Simulation summary

Task: estimate the r²SCAN result for La2NiPt3Ga4 (P-4m2).
Answer: La 5d electron count per atom (filled states) 2.0, centroid of the occupied La 5d PDOS (EF = 0) -2.76 eV, La 4f electron count per atom (filled states) 0.2, centroid of the occupied La 4f PDOS (EF = 0) -1.97 eV, Ni 3d electron count per atom (filled states) 8.9 and centroid of the occupied Ni 3d PDOS (EF = 0) -1.66 eV

Task: estimate the r2SCAN+U result for WBaF6 (No. 12).
Answer: Ba 5p electron count per atom (filled states) 6.0, mean energy of the filled barium 5p states measured from the valence band edge -11.62 eV, W 5d electron count per atom (filled states) 3.3, mean energy of the filled tungsten 5d states measured from the valence band edge -3.92 eV, F 2p electron count per atom (filled states) 5.6 and mean energy of the filled fluorine 2p states measured from the valence band edge -4.86 eV